Simulation summary

With PET-OMat-S (machine-learned potential), we obtain for MgGeS₂ (space group R3̄m) a Hill shear modulus of 42.96 GPa, a modulus of elasticity (Hill average) of 106.0 GPa, a second-order elastic constant C11 of 120.2 GPa, a second-order elastic constant C12 of 35.62 GPa, a second-order elastic constant C13 of 42.62 GPa and a second-order elastic constant C33 of 116.0 GPa.
Calculations on NaCP (space group Cc) with PET-OMat-S (machine-learned potential) yield a Hill shear modulus of 3.94 GPa, a modulus of elasticity (Hill average) of 10.19 GPa, a highest Γ-point phonon frequency of the simulation cell of 1203 1/cm, a VRH Poisson's ratio of 0.293, a longitudinal wave velocity of the polycrystalline aggregate of 2.943 km/s and a polycrystalline transverse sound velocity of 1.593 km/s.
With vdW-DF2, we obtain for BaSrSi (space group F-43m) a Hill shear modulus of 11.94 GPa, a modulus of elasticity (Hill average) of 30.68 GPa, a second-order elastic constant C11 of 52.29 GPa, a second-order elastic constant C12 of 9.38 GPa and a second-order elastic constant C44 of 7.90 GPa.
With DFT-PBEsol, we obtain for Cd3Zn2Se4Te (space group Imm2) a Hill shear modulus of 18.97 GPa, a modulus of elasticity (Hill average) of 50.79 GPa, a VRH Poisson's ratio of 0.339, a longitudinal wave velocity of the polycrystalline aggregate of 3.702 km/s, a polycrystalline transverse sound velocity of 1.827 km/s and a θD^el of 204.5 K.
Calculations on ordered PbSe₀.₈Te₀.₂ (space group Immm) with PET-OMat-S (machine-learned potential) yield a Hill shear modulus of 20.86 GPa, a modulus of elasticity (Hill average) of 53.81 GPa, a VRH Poisson's ratio of 0.290, a longitudinal wave velocity of the polycrystalline aggregate of 2.987 km/s, a polycrystalline transverse sound velocity of 1.625 km/s and a θD^el of 171.6 K.
Calculations on Rh₃P₃I₅F (space group P31m) with rVV10 yield a Hill shear modulus of 15.87 GPa, a modulus of elasticity (Hill average) of 42.00 GPa, a second-order elastic constant C11 of 93.76 GPa, a second-order elastic constant C12 of 35.52 GPa, a second-order elastic constant C13 of 17.41 GPa and a second-order elastic constant C33 of 50.72 GPa.
Calculations on ordered Ti₀.₂Zr₀.₈ (space group I4/m) with PET-OMat-S (machine-learned potential) yield a Hill shear modulus of 25.13 GPa, a modulus of elasticity (Hill average) of 68.60 GPa, a second-order elastic constant C11 of 112.5 GPa, a second-order elastic constant C12 of 68.18 GPa, a second-order elastic constant C13 of 73.70 GPa and a second-order elastic constant C33 of 106.8 GPa.
Calculations on Li2Sn2BrCl5 (space group P1) with DFT-PBEsol yield a Hill shear modulus of 7.19 GPa, a modulus of elasticity (Hill average) of 18.91 GPa, a VRH Poisson's ratio of 0.315, a longitudinal wave velocity of the polycrystalline aggregate of 2.789 km/s and a polycrystalline transverse sound velocity of 1.449 km/s.
Calculations on HfTa3In8 (space group I4/mmm) with MACE-MPA-0 (machine-learned potential) yield a Hill shear modulus of 30.65 GPa, a modulus of elasticity (Hill average) of 83.60 GPa, a highest Γ-point phonon frequency of the simulation cell of 176.6 1/cm, an alloy formation enthalpy from the P4/mmm parent compounds HfIn₂ and TaIn₂ of 1.157 meV/atom, a VRH Poisson's ratio of 0.364 and a longitudinal wave velocity of the polycrystalline aggregate of 3.723 km/s.
With PET-OMat-S (machine-learned potential), we obtain for Mg2Hg2ZnSe5 (space group R3m) a Hill shear modulus of 16.88 GPa, a modulus of elasticity (Hill average) of 45.00 GPa, a second-order elastic constant C11 of 71.60 GPa, a second-order elastic constant C12 of 33.72 GPa, a second-order elastic constant C13 of 29.13 GPa and a second-order elastic constant C33 of 77.22 GPa.
Calculations on K2ZnZrS4 (space group P2/m) with PET-MAD-S 1.6 (machine-learned potential) yield a Hill shear modulus of 24.37 GPa, a modulus of elasticity (Hill average) of 63.15 GPa, a VRH Poisson's ratio of 0.295, a longitudinal wave velocity of the polycrystalline aggregate of 5.030 km/s, a polycrystalline transverse sound velocity of 2.710 km/s and a θD^el of 318.1 K.
Calculations on B₃AlN₃As (space group Cm) with DFT-HSE06 yield a Hill shear modulus of 182.0 GPa, a modulus of elasticity (Hill average) of 436.3 GPa, a VRH Poisson's ratio of 0.199, an empirically estimated Vickers hardness of 27.48 GPa, a longitudinal wave velocity of the polycrystalline aggregate of 10.73 km/s and a polycrystalline transverse sound velocity of 6.584 km/s.
With PET-OMAD-S (machine-learned potential), we obtain for TiSi3O8 (space group Pmmm) a Hill shear modulus of 166.8 GPa, a modulus of elasticity (Hill average) of 414.6 GPa, a VRH Poisson's ratio of 0.242, a longitudinal wave velocity of the polycrystalline aggregate of 10.77 km/s, a polycrystalline transverse sound velocity of 6.282 km/s and a θD^el of 1016 K.
With Stillinger-Weber (force field), we obtain for ordered ZnS₀.₂₅Se₀.₂₅Te₀.₅ (space group I4̄2m) a Hill shear modulus of 32.88 GPa, a modulus of elasticity (Hill average) of 87.02 GPa, a second-order elastic constant C11 of 121.9 GPa, a second-order elastic constant C12 of 73.35 GPa, a second-order elastic constant C13 of 62.68 GPa and a second-order elastic constant C33 of 103.7 GPa.
Calculations on AlAuTe₂ (space group R3̄m) with PET-OMat-S+D3(BJ) (machine-learned potential) yield a Hill shear modulus of 11.60 GPa, a modulus of elasticity (Hill average) of 32.28 GPa, a second-order elastic constant C11 of 63.64 GPa, a second-order elastic constant C12 of 23.18 GPa, a second-order elastic constant C13 of 31.11 GPa and a second-order elastic constant C33 of 205.0 GPa.
Calculations on TaWAl2 (space group Pm) with PET-OMat-S (machine-learned potential) yield a Hill shear modulus of 77.08 GPa, a modulus of elasticity (Hill average) of 201.5 GPa, a VRH Poisson's ratio of 0.307, a longitudinal wave velocity of the polycrystalline aggregate of 5.063 km/s, a polycrystalline transverse sound velocity of 2.672 km/s and a θD^el of 352.2 K.